Simulation summary

- TiHfCd₂O₆ (No. 146), +3% strain along [0001], no Poisson relaxation: DSH calculated band gap 5.16 eV
- VRb₂Br₅ (No. 107), -0.8% uniaxial deformation along [001]: DFT-PBEsol spin polarisation near the Fermi level 100 %, largest spin moment on one atom 1.864 μB, energy relative to the unstrained cell 0.058 meV/atom, uniaxial stress, positive in tension -0.063 GPa
- Ru₃Ta (No. 139): DFT (r2SCAN) density of states within about 0.2 eV of the Fermi level 0.986 states/eV per atom, mean Fermi velocity 4.562 10⁵ m/s, shear modulus (Hill average) 138.3 GPa, Young's modulus (Hill average) 359.1 GPa, elastic constant C11 407.3 GPa, elastic constant C12 261.7 GPa
- Cs2ReCl6 (Fm-3m): DFT (r2SCAN) density 3.985 g/cm³, mean distance to the nearest neighbour 2.660 Å, lattice constant a 10.35 Å, mean distance from the Cs site to its 12 nearest neighbours 3.665 Å; vs experimental value: a = 10.26 Å (K2PtCl6 type)
- AgAuTi₂ (No. 139): RPA@r²SCAN energy of formation -0.11 eV/atom
- InCuBr₄ (No. 12): r²SCAN+D3(BJ) calculated band gap 0.71 eV
- TiV2W (Immm): DFT-PBEsol lowest optical phonon at the zone centre (negative if imaginary) 156.8 cm⁻¹
- CdMgSeTe (Pmn21): DFT (LDA) mean electron mass 0.11 m_e